DFT results

- KAgZn3S3O in Cm, no. 8: hybrid DFT (HSE06) density ρ 4.170 g/cm^3, avg. NN distance rNN 2.296 Å, cell parameter a 13.46 Å, b lattice parameter 3.722 Å, c-axis length 9.397 Å, lattice parameter β (conventional cell) 129.6 degrees
- SnGe3S2Se2 in R3m: DFT (LDA) Voigt–Reuss–Hill shear modulus 33.85 GPa, Young's modulus (Voigt–Reuss–Hill average) 83.66 GPa, elastic modulus C11 118.7 GPa, elastic modulus C12 28.03 GPa, elastic modulus C13 35.31 GPa, elastic modulus C33 60.74 GPa